Compound; System; Method; Remark; Result
unsupported 2-cation-layer (001) slab cleaved from ferroelectric o-HfO2 (Pca21); polar axis: c, adsorbed H2O: 2 per face, cell area: 26 Å²; r2SCAN+rVV10; "this method missed its lab check; includes the effect of the field from its faces' net charge; it may have no barrier to the lower form; rough, as the bare film leaves this phase; only metastable"; mean H2O uptake energy per molecule, relative to the adsorbate-free film (negative if downhill) -1.439 eV
unsupported 8-cation-layer (011) slab cleaved from ferroelectric o-ZrO2 (Pca21); polar along c, F⁻ addition (positive face) paired with O-to-F exchange (negative face), 1 of each per cell, in-plane area 38 Å²; PBEsol on r2SCAN+rVV10 geometries; "not checked against measurements; the bare film is only metastable"; energy change relative to the clean slab per surface charge pair added, with HF uptake and H2O release (negative if favourable) -3.434 eV
unsupported 6-cation-layer (001) slab cleaved from ferroelectric o-Hf0.5Zr0.5O2 (Pca21); polar axis c, Hf and Zr in alternate planes, with 1 × (O replaced by NH) on each face per 26 Å² cell, faces named by its polarization as cut; LDA on r2SCAN+rVV10 geometries; "not checked against measurements; the film left that phase as it relaxed, and what it became depends on the search; rough, as the bare film leaves this phase"; ΔE_rxn of the bare slab with NH3, evolving H2O, per O exchanged for NH (negative if exothermic) 1.075 eV